DFT results

| crystal | symmetry | theory | result |
|---|---|---|---|
| ferrous dititanate | P-1 | PBEsol+DMFT | largest long-lived d-shell local moment in the paramagnetic state 3.834 Bohr magnetons; instantaneous d-shell moment (maximum over sites) 3.866 Bohr magnetons |
| LaCu2GaSn | P4/nmm | GGA-PBEsol | average DOS within approximately ±0.4 eV of the Fermi level 0.446 states/eV per atom |